First-principles data

With GGA-PBEsol, we obtain for orthorhombic Y3GaO6 (Cmc21) (remark: doubtful) a hole effective mass (harmonic mean over directions) of 1.832 m_e.

Calculations on rhombohedral Zr3Mo3Si2 (R32) (under biaxial strain of +1% in the (0001) plane) with GGA-PBEsol yield a V/N of 16.8 Å³/atom.

With GGA-PBEsol, we obtain for a two-dimensional crystal of SnHfS4 (lattice parameters set to SnPtS4 values) (remark: doubtful: the gap is so narrow that the bands may be inverted) a hole effective mass (harmonic mean over directions) of 0.324 m_e.

With PET-OMat-S (machine-learned potential), we obtain for monoclinic Ta3Nb3C2N4 (Pm) (under biaxial strain of -0.5% in the (010) plane) a V/N of 11.8 Å³/atom.

Calculations on trigonal Ir2AgCuAl12 (P3m1) (under 15 GPa pressure) with WC yield a density of states N(E) averaged over approximately E_F ± 0.4 eV of 0.323 states/eV per atom.

With MS2, we obtain for tetragonal GaAl2 (I4/mmm) (under 7.5 GPa pressure) a density of states N(E) averaged over approximately E_F ± 0.2 eV of 0.360 states/eV per atom.

Calculations on FeB-type TiSi (Pnma) (under biaxial strain of +2.4% in the (100) plane) with GGA-PBEsol yield a calculated VBM–CBM gap of 0.00 eV. Experimentally, unstrained TiSi (Pnma) has a band gap of 0 eV (metallic, no gap).

With GGA-PBEsol, we obtain for monoclinic Pt2Ni2SiGe3 (Pm) (under biaxial strain of -1% in the (001) plane) a unit-cell edge length a of 5.385 Å, a lattice constant b of 3.521 Å, a lattice parameter c of 6.012 Å, a ρ of 10.98 g cm⁻³, a mean NN distance of 2.359 Å and a smallest first-neighbour distance of nickel of 2.260 Å.

With GGA-PBE, we obtain for CoNi5Cu2Al8 (Cmmm) a density of states N(E) averaged over approximately E_F ± 0.4 eV of 0.403 states/eV per atom.

Calculations on rhombohedral ZnSnBi2 (R3m) with GGA-PBE yield a V/N of 35.8 Å³/atom.

Calculations on SnGe3 (P3m1) (+3% shear strain between [1-100] and [11-20]) with PET-MAD-S 1.6 (machine-learned potential) yield an energy relative to the unstrained structure of 2.037 meV per atom and a τ of 0.869 GPa.

With GGA-PBEsol, we obtain for RuCoAl2 (P4/mmm) (at 9 GPa) a ΔV/V of -3.971 %.

Calculations on hexagonal RhCo (P-6m2) (under biaxial strain of +1% in the (11-20) plane) with GGA-PBEsol yield an ε_⊥ (normal to the (11-20) plane) of -0.634 %.

Calculations on cubic LaAlO3 (Pm-3m) with GGA-PBE yield a unit-cell edge length a of 3.811 Å, a ρ of 6.418 g cm⁻³, a mean NN distance of 2.063 Å and a closest interatomic contact involving aluminum of 1.905 Å. When it is measured, a = 3.79 Å (E2_1 (perovskite type), listed as cubic, diffraction). When LaAlO3 (perovskite, R-3c) is measured, the density is 6.532 g/cm³ (from unit-cell volume).

Calculations on orthorhombic GeSi2N4 (Imma) (under biaxial strain of +0.8% in the (001) plane) with SevenNet-0 (machine-learned potential) yield a softest optical mode frequency at q = 0 (negative if unstable) of 162.3 cm-1.

With GGA-PBE, we obtain for orthorhombic Al4Sb3As (Amm2) (under biaxial strain of +0.8% in the (001) plane) a unit-cell edge length a of 4.357 Å, a lattice constant b of 8.712 Å, a lattice parameter c of 12.12 Å, a ρ of 3.958 g cm⁻³, a mean NN distance of 2.606 Å and a smallest first-neighbour distance of aluminum of 2.543 Å.